DFT results

We ran HSE06 on r2SCAN+rVV10 geometries on perovskite SrTiO3:Y,Al (1 Y_Sr + 1 Al_Ti per 8 f.u.) (one special quasirandom structure, stress-free) (remark: not checked against measurements) and found that its formation energy relative to 0.875 perovskite SrTiO3 + 0.125 perovskite YAlO3 is 108.5 meV per formula unit.